rock salt ZrN, vacancy-mediated chromium diffusion on the zirconium sublattice; r2SCAN (remark: The lowest form has the vacancy as far from the guest as the definition allows, so they may repel, and be kept together only by the definition); migration barrier (in all three dimensions): 3.62 eV; top of the highest hop in which the guest moves: 1.84 eV
trigonal CaLa2Se3 (space group P-3m1), (10-12) surface plane, CaLa2Se3 termination above CaLa2Se3; r2SCAN+rVV10; work function: 2.30 eV
PbAl2O4 (space group Ama2), (010) surface, ending in half a plane of O over Pb, from the bulk band edges; r2SCAN; electron affinity: 2.35 eV
hexagonal Sr3CrN3 (space group P6_3/m), (10-11) surface plane, Sr termination above Sr and N; r2SCAN; tensile surface stress averaged over directions: -0.1 N/m
tetragonal VRhZn (space group P4/nmm), (100) surface plane, a half-occupied layer of VRhZn termination above VRhZn; r2SCAN; work function: 4.15 eV
CaAl2Si2-type BaCd2As2 (space group P-3m1), (10-12) surface, ending in As over Cd; r2SCAN+rVV10; outer atoms move out from slab middle (As): -0.01 Å
monoclinic Sr3Pt2O6 (space group C2/c), (001) surface plane, O termination above SrPt and, on the other side, Sr termination above O; r2SCAN; mean surface energy: 1.39 J/m²; mean tensile surface stress averaged over directions: 0.9 N/m
SrAg2BiF8 (space group P-1), (-122) surface, ending in SrAg2BiF8 over SrAg2BiF8; r2SCAN; outer atoms move out from slab middle (Bi): -0.06 Å; outer atoms move out from slab middle (Sr): -0.11 Å
tetragonal Cu2AlBSe4 (space group I-4), (101) surface plane, Se termination above B, Se and Al, from the bulk band edges; r2SCAN; ionization potential: 5.36 eV
4H-SiC, oxygen-carbon pair (O_C–C_Si); r2SCAN; binding energy (positive if they attract) (C_Si(0) + O_C(+2) → C_Si–O_C(+2)): 1.55 eV; binding energy (positive if they attract) (C_Si(0) + O_C(+1) → C_Si–O_C(+1)): 2.34 eV; binding energy (positive if they attract) (C_Si(0) + O_C(0) → C_Si–O_C(0)): 2.16 eV
Ca3VN3 (space group Cmcm), S on N's site, site 8g at 0.19 0.62 0.25; HSE06; transition level above valence band (+1/0): 1.01 eV; transition level below conduction band (+1/0): 0.88 eV
orthorhombic Zn2NiO4 (space group Imma), (101) surface plane, a half-occupied layer of Zn termination above Zn and 4 O; r2SCAN; tensile surface stress averaged over directions: -0.8 N/m